Calculations on the (Sc_{Ga} + V_{N}) complex in wurtzite gallium nitride (charge +2, spin 1/2, about Cs symmetry, nucleus: Ga with 3 N at 1.88 to 1.90 Å, 3.34 Å from the atom with the most spin, mean of 2 alike) with PBEsol on HSE06 geometries yield a ⁶⁹Ga quadrupole coupling constant of 79.0 MHz and an integrated spin magnetization in the atom's Voronoi volume of 0.146 electrons.